{"compound": "(11-20) Ga4NP2Sb surface", "space_group": "P3m1, #156", "system": "3.8 Å film", "method": "DFT (PBEsol)", "EA [eV]": 3.67}